Q: What does r2SCAN+U+rVV10 give for Pb₃TiO₄ (Pm)?
A: The crystal density is 8.86 g/cm3, the E_hull (compound itself excluded from the hull) is 75 meV per atom and the Fermi-level density of states is 0.10 per eV per atom.

Task: estimate the r2SCAN+rVV10 result for Co₂Sc₂Se₅ (I4/mmm).
Answer: largest atom-resolved magnetic moment 0.54 Bohr magnetons, magnetisation μ0M 0.00 T, absolute value of the spin polarization at EF 0.00 % and FM stabilisation energy against the most favourable competing order -38 meV per magnetic atom

Task: estimate the HSE result for MgScZrN₃ (P3m1).
Answer: theoretical lowest direct bandgap 2.86 eV and theoretical Eg (with SOC) 1.86 eV

Q: What does r²SCAN give for MnNiGe (F-43m)?
A: The mean atomic volume is 14 Å³/atom.

Q: What does r2SCAN+rVV10 give for Y₂Te₂S (P-4m2) (remark: without spin-orbit coupling)?
A: The theoretical electronic band gap is 0.1 eV.

Q: What does r²SCAN give for Ca₂CuSe₃ (P6₃/mcm)?
A: The largest atom-resolved magnetic moment is 0.37 Bohr magnetons, the magnetisation μ0M is 0.08 T, the absolute value of the spin polarization at EF is 100 % and the FM stabilisation energy against the most favourable competing order is 15 meV per magnetic atom.

Q: What does r²SCAN give for MgSn2As2 (R-3m)?
A: The ΔEf is -0.3 eV per atom.

Task: estimate the r²SCAN result for CaCr₆Sn (R-3).
Answer: total magnetic moment per atom 0.0 μ_B/atom